| Crystal | System | Method | Remark | Result |
|---|---|---|---|---|
| transition state of the gas-phase reaction MoO2Br2 + Si(OH)(OSiH3)3 → MoO2(OSi(OSiH3)3)Br + HBr | singlet path; second reactant: a molecular model of a lone silanol; surface modeled: silica | ωB97X-D3(BJ) | - | breaking molybdenum–bromine bond distance 2.87 Å; Mayer bond order of the scissile molybdenum–bromine bond 0.48; breaking hydrogen–oxygen bond distance 1.40 Å; Mayer bond order of the scissile hydrogen–oxygen bond 0.20; Mo···O separation in the nascent bond 1.98 Å; Mayer bond order of the forming Mo-O bond 0.61 |
| first-order saddle point on the gas-phase potential energy surface for MoO$_{2}$Br$_{2}$ + cyclo[OSiH$_{2}$OSiH$_{2}$OSiH$_{2}$] → MoO$_{2}$(OSiH$_{2}$OSiH$_{2}$OSiH$_{2}$Br)Br | singlet path; second reactant: a molecular model of a siloxane ring of three Si; surface modeled: silica | ωB97X-D3(BJ) | - | breaking molybdenum–bromine bond distance 2.62 Å; Mayer bond order of the scissile molybdenum–bromine bond 0.61; breaking silicon–oxygen bond distance 1.97 Å; Mayer bond order of the scissile silicon–oxygen bond 0.50; Mo···O separation in the nascent bond 2.05 Å; Mayer bond order of the forming Mo-O bond 0.44 |
| TS for the gas-phase reaction of MoO$_{2}$Br$_{2}$ with SiH(NH$_{2}$)$_{3}$ to give MoH(O)$_{2}$Br and SiBr(NH$_{2}$)$_{3}$ | singlet path; second reactant: a molecular model of a hydride on nitride; surface modeled: silicon nitride | ωB97X-V | another of the model's groups binds in the highest saddle, which may lie too low | breaking molybdenum–bromine bond distance 2.86 Å; Mayer bond order of the scissile molybdenum–bromine bond 0.44; breaking silicon–hydrogen bond distance 1.72 Å; Mayer bond order of the scissile silicon–hydrogen bond 0.42; Mo···H separation in the nascent bond 1.81 Å; Mayer bond order of the forming Mo-H bond 0.50 |
| the transition state of the gas-phase ligand exchange MoO2Br2 + SiH(CH3)3 → MoH(O)2Br + SiBr(CH3)3 | singlet path | ωB97X-D3(BJ) | - | breaking molybdenum–bromine bond distance 2.59 Å; Mayer bond order of the scissile molybdenum–bromine bond 0.69; breaking silicon–hydrogen bond distance 1.74 Å; Mayer bond order of the scissile silicon–hydrogen bond 0.33; Mo···H separation in the nascent bond 1.76 Å; Mayer bond order of the forming Mo-H bond 0.54 |
| the gas-phase reaction MoO2Br2 + Si(OSiH3)3 → MoO2Br + SiBr(OSiH3)3 | second reactant: a molecular model of an E′ centre, which is a threefold Si with an unpaired electron; surface modeled: silica | ωB97X-D3(BJ) | - | R_Mo–Br (reacting bond in reactant 1) 2.38 Å; first-reactant Mayer bond order for the Mo–Br bond that undergoes reaction 1.03; Hirshfeld charge of Mo in the first reactant 0.83 e |
| gas-phase reaction MoO2Br2 + cyclo[NHSiH2NHSiH2] → MoO2(NHSiH2NHSiH2Br)Br | second reactant: a molecular model of a silazane ring of two Si; surface modeled: silicon nitride | ωB97X-D3(BJ) | - | R_Mo–Br (reacting bond in reactant 1) 2.38 Å; first-reactant Mayer bond order for the Mo–Br bond that undergoes reaction 1.03; Hirshfeld charge of Mo in the first reactant 0.83 e |
| gas-phase reaction MoO2Br2 + cyclo[OSiH2OSiH2OSiH2] → MoO2(OSiH2OSiH2OSiH2Br)Br | second reactant: a molecular model of a siloxane ring of three Si; surface modeled: silica | ωB97X-D3(BJ) | - | R_Mo–Br (reacting bond in reactant 1) 2.38 Å; first-reactant Mayer bond order for the Mo–Br bond that undergoes reaction 1.03; Hirshfeld charge of Mo in the first reactant 0.83 e; length of the reacting Si–O bond in the second reactant 1.64 Å; Mayer's bond order for the reacting silicon-oxygen bond in the second-listed reactant 1.11; Si Hirshfeld charge (reaction site, second reactant) 0.51 e |
| protonolysis reaction MoO$_{2}$Br$_{2}$(g) + H$_{2}$O$_{2}$(g) → MoO$_{2}$(OOH)Br(g) + HBr(g) | - | ωB97X-D3(BJ) | - | R_Mo–Br (reacting bond in reactant 1) 2.38 Å; first-reactant Mayer bond order for the Mo–Br bond that undergoes reaction 1.03; Hirshfeld charge of Mo in the first reactant 0.83 e; length of the reacting H–O bond in the second reactant 0.97 Å; Mayer's bond order for the reacting hydrogen-oxygen bond in the second-listed reactant 0.98 |
| activated complex of the insertion MoO$_{2}$Br$_{2}$(g) + SiH$_{2}$(g) → MoO$_{2}$(SiH$_{2}$Br)Br(g) | S = 0 pathway, step 2 of 2 | ωB97X-D3(BJ) | - | r(Mo–Br) of the scissile bond 2.90 Å; Mayer bond order of the Mo–Br bond broken in the reaction 0.33; Mo–Si separation for the bond created by the reaction 2.51 Å; Mayer bond order (MBO) of the Mo–Si bond created during the reaction 0.90; Si–Br separation for the bond created by the reaction 2.27 Å; Mayer bond order (MBO) of the Si–Br bond created during the reaction 0.97 |
| gaseous MoBr(CO)4⁺ | singlet, cation of: bromotetracarbonylmolybdenum | ωB97X-D3(BJ) | a ground state's spin is unsure | internuclear separation R(Mo–Br) 2.355 Å; min. Mo-C distance (centre to ligand) 2.007 Å; maximum centre-to-ligand Mo–C distance 2.085 Å; smallest angle between Mo–Br and Mo–C bonds at the same Mo atom 98 deg; θ$_{max}$(Br–Mo–C) 141 deg; smallest carbon–molybdenum–carbon angle 73 deg |
| ligand redistribution MoO$_{2}$Br$_{2}$(g) + Zn(C$_{2}$H$_{5}$)$_{2}$(g) → MoO$_{2}$(C$_{2}$H$_{5}$)Br(g) + Zn(C$_{2}$H$_{5}$)Br(g) | - | ωB97X-D3(BJ) | - | R_Mo–Br (reacting bond in reactant 1) 2.38 Å; first-reactant Mayer bond order for the Mo–Br bond that undergoes reaction 1.03; Hirshfeld charge of Mo in the first reactant 0.83 e; length of the reacting Zn–C bond in the second reactant 1.96 Å; Mayer's bond order for the reacting zinc-carbon bond in the second-listed reactant 0.97; Hirshfeld charge at the Zn center of the second reactant 0.48 e |
| ligand-exchange intermediate for MoO2Br2(g) + AlCl3(g) → MoO2BrCl(g) + AlBrCl2(g) | singlet state, after bond formation but before bond cleavage | ωB97X-D3(BJ) | - | r(Mo–Br) of the scissile bond 2.62 Å; Mayer bond order of the Mo–Br bond broken in the reaction 0.65; r(Al–Cl) of the scissile bond 2.21 Å; Mayer bond order of the Al–Cl bond broken in the reaction 0.75; Mo–Cl separation for the bond created by the reaction 2.57 Å; Mayer bond order (MBO) of the Mo–Cl bond created during the reaction 0.54 |
| gas-phase reaction MoO2Br2 + SiH3OSiOSiH3 → MoO2(SiBr(OSiH3)2)Br | second reactant: a molecular model of a twofold Si, which is a silylene; surface modeled: silica | ωB97X-D3(BJ) | a species has a lower, rearranged form | product Mo-Br distance for the bond that was broken 3.64 Å; Mayer bond order between the formerly bonded Mo and Br atoms in the product 0.08; d(Mo–Si) of the new bond in the product 2.52 Å; Mayer bond index for the Mo-Si bond formed in the product 0.88; d(Si–Br) of the new bond in the product 2.22 Å; Mayer bond index for the Si-Br bond formed in the product 1.10 |
| gas-phase ligand-exchange TS for MoO$_{2}$Br$_{2}$ + Zn(C$_{2}$H$_{5}$)$_{2}$ → MoO$_{2}$(C$_{2}$H$_{5}$)Br + Zn(C$_{2}$H$_{5}$)Br | on the S = 0 spin surface | ωB97X-D3(BJ) | - | breaking molybdenum–bromine bond distance 2.44 Å; Mayer bond order of the scissile molybdenum–bromine bond 0.98; breaking zinc–carbon bond distance 1.99 Å; Mayer bond order of the scissile zinc–carbon bond 0.88; Mo···C separation in the nascent bond 3.01 Å; Mayer bond order of the forming Mo-C bond 0.17 |
| transition state of the gas-phase reaction MoO2Br2 + Si(NH2)(OSiH3)3 → MoO2(NHSi(OSiH3)3)Br + HBr | singlet path; second reactant: a molecular model of an amino group on oxide; surface modeled: silicon oxynitride | ωB97X-D3(BJ) | another of the model's groups binds in the highest saddle, which may lie too low | breaking molybdenum–bromine bond distance 3.25 Å; Mayer bond order of the scissile molybdenum–bromine bond 0.28; breaking hydrogen–nitrogen bond distance 1.59 Å; Mayer bond order of the scissile hydrogen–nitrogen bond 0.12; Mo···N separation in the nascent bond 2.05 Å; Mayer bond order of the forming Mo-N bond 0.74 |
| gas-phase ligand-exchange TS for MoO$_{2}$Br$_{2}$ + SiH$_{2}$Cl$_{2}$ → MoO$_{2}$BrCl + SiH$_{2}$BrCl | on the S = 0 spin surface | ωB97X-D3(BJ) | - | breaking molybdenum–bromine bond distance 2.57 Å; Mayer bond order of the scissile molybdenum–bromine bond 0.68; breaking silicon–chlorine bond distance 2.30 Å; Mayer bond order of the scissile silicon–chlorine bond 0.67; Mo···Cl separation in the nascent bond 2.53 Å; Mayer bond order of the forming Mo-Cl bond 0.55 |